Computed values

Compound & Space group & System & Method & Remark & Result \\
\hline
CuMgP & P6$_{3}$mc, no. 186 & - & HSE06 & - & energy of formation -0.48 eV per atom \\
ScMo2Al4 & I4/mmm & - & HSE06 & - & density of states within about 0.4 eV of the Fermi level 0.356 states/eV per atom; shear modulus (Hill average) 97.52 GPa; Young's modulus (Hill average) 240.0 GPa; elastic constant C11 264.1 GPa; elastic constant C12 107.6 GPa; elastic constant C13 60.93 GPa \\
AlNiRhMn & F$\bar{4}$3m, no. 216 & (110) surface, 6.2 Å thick layer & TM & - & work function 4.70 eV \\
CoLaSrH$_{6}$ & F$\bar{4}$3m, no. 216 & (110) surface, 5.1 Å thick layer & HSE06 & doubtful & electron affinity 2.51 eV \\
CsBrF & I4/mmm, no. 139 & - & DD-RSH-CAM+SOC & - & calculated band gap 6.03 eV \\
Au$_{3}$SbBi$_{2}$ & Cmcm, no. 63 & (100) surface, 13.6 Å thick layer & r2SCAN & - & surface energy 0.53 J/m² \\
Pd$_{2}$Si & P4/nmm, no. 129 & Al dopant on a Si site, 1 out of 8 & r2SCAN & - & lattice constant a 3.749 Å; lattice constant c 6.270 Å; mean distance from the doped site to its 9 nearest neighbours 2.612 Å; change in volume per atom 0.323 % \\
Ga$_{4}$In$_{2}$P$_{3}$As$_{3}$ & P1, no. 1 & Mg dopant on an In site (next to 2 As and 2 P), 1 out of 4 & AM05 & doubtful: it includes the strain energy of another functional's geometry & substitution energy -0.04 eV \\
NiLaO$_{6}$I & P312, no. 149 & (11$\bar{2}$0) surface, 10.4 Å thick layer & LDA & - & electron affinity 5.59 eV \\
LaPdGa2Si & Imm2 & (100) surface, 12.5 Å film & r2SCAN & - & mean distance to the nearest neighbour 2.633 Å; distance between the film's outermost nuclei 10.94 Å; shortest distance between two atoms 2.427 Å \\
CuSrBaAsO & Pm, no. 6 & - & MACE-MPA-0 (machine-learned potential) & - & transverse speed of sound in a polycrystal 2.324 km/s; elastic Debye temperature 270.1 K \\
AlCrSe$_{3}$ & Cmc2$_{1}$, no. 36 & - & r2SCAN+rVV10 & - & energy of formation -0.91 eV per atom \\
SnGa$_{4}$Pt$_{3}$Sr$_{2}$ & P$\bar{4}$m2, no. 115 & K dopant on a Sr site, 1 out of 8 & PET-OMat-S (machine-learned potential) & - & substitution energy 1.64 eV \\
MoSSe & R3m, no. 160 & two-dimensional (2D) nanosheet, layer count 1 & r2SCAN+D3(BJ)+SOC & - & hole mass (harmonic mean over directions) 0.566 m_e \\
AlScO$_{3}$ perovskite & - & S dopant on an O site (site 2 of 2), 1 out of 24 & r2SCAN & - & substitution energy 5.78 eV \\
Al$_{2}$NiNb & P4/mmm, no. 123 & (110) surface, 8.0 Å thick layer & PBEsol & - & work function 4.43 eV \\
Pt$_{2}$CoFe & Cm, no. 8 & - & r2SCAN & - & net moment 1.45 μB per atom \\
BiZrHf & I4mm, no. 107 & - & r2SCAN & - & density of states within about 0.2 eV of the Fermi level 0.879 states/eV per atom; mean Fermi velocity 2.801 10⁵ m/s \\
CuHfNS & R-3m & O substituting for S, 1 in 8 & optPBE-vdW & - & substitution energy -1.18 eV \\
Sn$_{4}$Ir$_{4}$Ti$_{4}$LiNa$_{3}$ & P$\bar{4}$3m, no. 215 & - & LDA & doubtful: it includes the strain energy of another functional's geometry & energy of formation -0.45 eV per atom \\
GaZr$_{3}$O & Cmcm, no. 63 & - & PBEsol & - & density of states within about 0.2 eV of the Fermi level 0.507 states/eV per atom; shear modulus (Hill average) 77.24 GPa; Young's modulus (Hill average) 198.8 GPa; Poisson's ratio (Hill average) 0.287; longitudinal speed of sound in a polycrystal 5.983 km/s; transverse speed of sound in a polycrystal 3.269 km/s \\
NiRb$_{2}$Sb$_{2}$ & - & (100)-oriented slab, thickness: approx. 7 Å, indexing: ordered cell, substitution: P for outermost Sb & r2SCAN & - & ionization potential 1.79 eV \\
Ag$_{4}$ScCaSrGe$_{3}$ & I2$_{1}$2$_{1}$2$_{1}$, no. 24 & - & r2SCAN & - & volume 21.7 Å³ per atom \\
In$_{2}$Mg$_{6}$N & Fm$\bar{3}$m, no. 225 & (111) surface, 20.4 Å thick layer & PBEsol & - & surface energy 0.66 J/m² \\